First-principles data

SrAu3Ga in P6_3/mmc, No. 194
functional: r²SCAN
Re εr at 633 nm wavelength: -5.3
ε2 at 633 nm: 15

Hf2S3 in R-3
functional: r²SCAN
Re εr at 633 nm wavelength: -2.3
ε2 at 633 nm: 6.5